{"compound": "methylated amorphous SiO2 (a model of SiOCH), with 2.8 Si-CH3 and 1.4 OH per nm², carrying the product of O-H* + Ru(cymene)(chd) → O-Ru(cymene)(chd·H)*", "system": "H2 adsorbed, 1.45 nm² cell, gas at 10 Pa", "method": "transition-state theory on optB88-vdW//r2SCAN+rVV10", "remark": "not checked against measurements; one patch of a glass that a learned potential made; the slab may have a lower form", "lg θ_eq for molecular adsorption at 250 °C, with no reactions considered": -7.5}
{"compound": "a-Si3N4 with an areal density of 4.3 per nm² for NH2 and 4.3 per nm² for NH", "system": "MoO2Cl2 adsorbed on a full inhibitor layer of CF3C2H4SH (bound by CF3C2H4SH + NH2* → C3H4SF3* + NH3; 3.4 per nm²), surface cell area 1.16 nm², p = 10 Pa", "method": "transition-state theory on rev-vdW-DF2//r2SCAN+rVV10", "remark": "not checked against measurements; one patch of a glass that a learned potential made; the slab has a lower form; with estimated vibrations", "lg θ_eq for molecular adsorption at 400 °C, with no reactions considered": -10.3}
{"compound": "bare (0001) face of ruthenium", "system": "Hf(NO3)4 adsorbed on a full inhibitor layer of acetic acid (bound by AcOH → C2H3O2* + ½ H2; 7.6 per nm²), less one molecule per cell,, surface cell area 1.57 nm², p = 10 Pa", "method": "transition-state theory on r2SCAN+rVV10", "remark": "not checked against measurements; the adsorbed precursor has a lower state, perhaps behind a barrier; the adsorbed precursor is ionized, so this holds only at about one per cell; with estimated vibrations", "lg θ_eq for molecular adsorption at 250 °C, with no reactions considered": -6.9}
{"compound": "bare (111) face of copper", "system": "(diethylamino)trimethylsilane adsorbed, surface cell area 0.88 nm², p = 10 Pa", "method": "transition-state theory on optB88-vdW//r2SCAN+rVV10", "remark": "not checked against measurements", "lg θ_eq for molecular adsorption at 250 °C, with no reactions considered": -5.4}
{"compound": "bare (110) face of tungsten", "system": "MoCl5 adsorbed on a full inhibitor layer of (dimethylamino)dimethyl(octyl)silane (bound by SiMe2(nOct)(NMe2) → SiC11H26N* + CH3*; 1.3 per nm²), less one molecule per cell,, surface cell area 1.48 nm², p = 10 Pa", "method": "transition-state theory on r2SCAN+rVV10", "remark": "not checked against measurements; the inhibitors move aside, over an unknown barrier; with estimated vibrations", "lg θ_eq for molecular adsorption at 400 °C, with no reactions considered": 0.0}
{"compound": "amorphous HfO2 with 6.7 OH per 100 Å² of surface", "system": "tetrakis(dimethylamido)hafnium adsorbed on a full inhibitor layer of butylamine (bound by BuNH2 + OH* → C4H10N* + H2O; 4.2 per nm²), surface cell area 1.19 nm², p = 10 Pa", "method": "transition-state theory on HSE06-D3(BJ)//r2SCAN+rVV10", "remark": "not checked against measurements; one patch of a glass that a learned potential made; with estimated vibrations", "lg θ_eq for molecular adsorption at 250 °C, with no reactions considered": -8.6}
{"compound": "amorphous Al2O3 with 7.2 OH per 100 Å² of surface", "system": "pivalic acid adsorbed, surface cell area 1.11 nm², p = 10 Pa", "method": "transition-state theory on HSE06-D3(BJ)//r2SCAN+rVV10", "remark": "not checked against measurements; includes a surface proton's move; one patch of a glass that a learned potential made; the slab has a lower form", "lg θ_eq for molecular adsorption at 250 °C, with no reactions considered": -0.2}
{"compound": "bare (110) face of molybdenum", "system": "triethylaluminium adsorbed on a full inhibitor layer of (dimethylamino)trimethylsilane (bound by SiMe3(NMe2) → SiC5H14N* + ½ H2; 2.0 per nm²), less one molecule per cell,, surface cell area 1.54 nm², p = 10 Pa", "method": "transition-state theory on rev-vdW-DF2//r2SCAN+rVV10", "remark": "not checked against measurements; with estimated vibrations", "lg θ_eq for molecular adsorption at 250 °C, with no reactions considered": 0.0}
{"compound": "clean TiN (100) facet", "system": "C6H6 adsorbed, surface cell area 1.16 nm², p = 10 Pa", "method": "transition-state theory on rev-vdW-DF2//r2SCAN+rVV10", "remark": "not checked against measurements", "lg θ_eq for molecular adsorption at 250 °C, with no reactions considered": -5.7}